DFT results

a-InGaZnO (In:Ga:Zn = 3:1:2), O atom (bonded to 2 In and 1 Ga; 3.23 Å from the defect) at an O vacancy (charge +2; the missing O was bonded to 2 In and 1 Zn; nearest metals Zn at 2.0 Å, In at 2.3 Å, In at 2.6 Å, Ga at 3.2 Å and Zn at 3.3 Å); LAK on r2SCAN geometries (remark: such values missed their lab check; a learned potential made the glass); ¹⁷O quadrupolar coupling constant C_Q 5.17 MHz
one Li atom on suspended single-layer 1H-WSe₂ with one O substituting for Se on the upper side; RPBE on r2SCAN+rVV10 geometries (remark: not checked against measurements); penetration barrier from above, relative to the landing site 3.89 eV; through-layer migration barrier for an atom landing on the lower face, relative to its landing site 3.42 eV
orthorhombic PdSi; LAK (remark: not checked against measurements); ballistic-limit conductance per cross-sectional area, current crossing the (001) plane 0.462 ×10¹⁵ S/m²; ballistic-limit conductance per cross-sectional area, current crossing the (100) plane 0.619 ×10¹⁵ S/m²; ballistic-limit conductance per cross-sectional area, current crossing the (010) plane 0.498 ×10¹⁵ S/m²; ballistic-limit conductance per cross-sectional area, current crossing the (110) plane 0.544 ×10¹⁵ S/m²; ballistic-limit conductance per cross-sectional area, current crossing the (101) plane 0.587 ×10¹⁵ S/m²; ballistic-limit conductance per cross-sectional area, current crossing the (011) plane 0.504 ×10¹⁵ S/m²
bare (0001) face of cobalt, reaction [C6H5N]H* + HfCl4 → [C6H5N]HfCl3* + HCl at a full inhibitor layer of aniline (bound by aniline → C6H6N* + ½ H2; 2.0 per nm²), 1.47 nm² cell, gas at 10 Pa; transition-state theory on rev-vdW-DF2//r2SCAN+rVV10 (remark: not checked against measurements; from a constrained structure, not a true saddle; the separated products may be too high; the true top may be higher; with estimated vibrations); log10 of net reaction events per site per second at 150 °C, disregarding competing reactions -2.3; log10 of net reaction events per site per second at 250 °C, disregarding competing reactions 0.7; log10 of net reaction events per site per second at 350 °C, disregarding competing reactions 2.6
w-AlN, phosphorus at the nitrogen position (P_N), charge +1, spin 1/2, about C3v symmetry, nucleus: P with 4 Al at 2.22 to 2.42 Å, part of the defect and with the most spin; r2SCAN on HSE06 geometries (remark: the isotropic part lacks core polarization); ³¹P isotropic hyperfine interaction a_iso 86.3 MHz; anisotropic part of the ³¹P hyperfine tensor, (A∥ − a_iso)/2 195 MHz
Ca₄In₂N [#141], r2SCAN structure; r2SCAN + spin-orbit coupling; ballistic-limit conductance per cross-sectional area, current crossing the (001) plane 0.0457 ×10¹⁵ S/m²; ballistic-limit conductance per cross-sectional area, current crossing the (100) plane 0.226 ×10¹⁵ S/m²; ballistic-limit conductance per cross-sectional area, current crossing the (110) plane 0.239 ×10¹⁵ S/m²; ballistic-limit conductance per cross-sectional area, current crossing the (101) plane 0.225 ×10¹⁵ S/m²; ballistic-limit conductance per cross-sectional area, current crossing the (111) plane 0.238 ×10¹⁵ S/m²
amorphous InGaZnO₄ cooled from the melt at 3 K/ps, H atom (of a hydroxyl; nearest O at 0.970 and 2.15 Å; its O has Zn at 2.13 Å (which has 5 O), In at 2.21 Å (5 O), In at 2.49 Å (6 O)) at interstitial H (charge +1; as a hydroxyl; nearest metals Zn at 2.4 Å, Zn at 2.5 Å, In at 2.6 Å, In at 2.8 Å and Ga at 3.3 Å); HSE06 on r2SCAN geometries (remark: such values missed their lab check, which had only other elements; a learned potential made the glass); C_Q(²H) 0.293 MHz; electric-field-gradient (EFG) asymmetry η 0.02
amorphous SiO2 with 4.1 OH per nm², bis(cyclopentadienyl)ruthenium adsorbed on a full inhibitor layer of acetic acid (bound by AcOH + OH* → C2H3O2* + H2O; 3.4 per nm²), 1.45 nm² cell; transition-state theory on r2SCAN+rVV10 (remark: not checked against measurements; one patch of a glass that a learned potential made; the slab has a lower form; with estimated vibrations); Arrhenius activation energy of molecular desorption at 250 °C 0.57 eV; log10 of the prefactor of molecular desorption in s⁻¹ at 250 °C 16.3; log10 k_des (k_des in s⁻¹) for desorption of the intact molecule at 150 °C 9.5; log10 k_des (k_des in s⁻¹) for desorption of the intact molecule at 250 °C 10.8; log10 k_des (k_des in s⁻¹) for desorption of the intact molecule at 350 °C 11.7